Calculated properties

a-SiO2 with a surface OH coverage of 4.1 per nm², WF6 adsorbed, 1.45 nm² cell by rev-vdW-DF2//r²SCAN+rVV10 (remark: not checked against measurements; one patch of a glass that a learned potential made; the slab has a lower form) → molecular adsorption energy (negative if bound) -0.43 eV
the gas-phase dissociative electron attachment e⁻ + GeH3(OH) → GeH3 + OH⁻ by ωB97M-V//ωB97X-D3(BJ) (remark: not checked against measurements) → thermochemical threshold energy at 0 K 2.49 eV
amorphous phase of InGaZnO4 (3 K/ps quench), O atom (bonded to 1 In, 1 Ga and 1 Zn at 1.82 to 2.28 Å), defect-free, quenched sample 8 by HSE06 on r²SCAN geometries (remark: such values missed their lab check; a learned potential made the glass; the sign means little, as η is near 1) → quadrupole coupling C_Q of ¹⁷O 3.76 MHz
reaction IrH(PF3)4(g) + 5 AlH3(N(CH3)3)(g) → IrAl(s) + 4 AlF3(g) + 5 N(CH3)3(g) + 2 H2(g) + 4 PH3(g) by r²SCAN+rVV10//rev-vdW-DF2 (remark: this method missed its lab check, putting depositions too far uphill) → electronic reaction energy -8.41 eV, reaction free energy with each gas at 1 bar (200 °C) -15.11 eV, reaction free energy with each gas at 1 bar (300 °C) -16.43 eV, reaction free energy with each gas at 1 bar (400 °C) -17.73 eV
fluorinated monoclinic HfO2(001) with 7.6 bridging F/nm², after adsorption of 0.9 HF/nm², 1.05 nm² cell by r²SCAN+rVV10 (remark: the starting surface has a lower form) → mean Bader charge before the modification (surface O bonded to 1 H of the added atoms) -1.22 e, mean Bader charge after the modification (surface O bonded to 1 H of the added atoms) -1.27 e, mean length of the intact back bonds to Hf before the modification (surface O bonded to 1 H of the added atoms) 1.942 Å, mean length of the intact back bonds to Hf after the modification (surface O bonded to 1 H of the added atoms) 2.101 Å
bare Si(100) p(2×2) surface with tilted dimers, Si atom (bonded to 3 H and N) of intact adsorbed SiH3(NEt2), coverage 0.85 per nm² by HSE06 ΔSCF on r²SCAN+rVV10 geometries (remark: not checked against measurements; at best metastable, as a reacted form is lower) → core-level Si 2p3/2 binding-energy shift (relative to Si bonded to 3 H and N in gaseous SiH3(NEt2)) -0.29 eV
molecular O2 interstitial defect in amorphous InZnO (In/Zn = 1/3) by HSE06 (relaxed in HSE06) (remark: a learned potential made the glass; not checked against measurements, and a related check on crystals missed) → standard deviation over sites beside voids of the effective correlation energy U 0.37 eV
clean (0001) surface of ruthenium, band of the in-plane vibration of H bonded to three Ru (the lower in wavenumber of 2 such; one mode per cell) at the reacting site before the step Et* + H* → C2H6 (earlier: C2H6 dissociates at a bond to H), 1.0 nm² cell by rev-vdW-DF2 (remark: not checked against measurements) → infrared intensity (per cell, field normal to the surface) 0.0 km/mol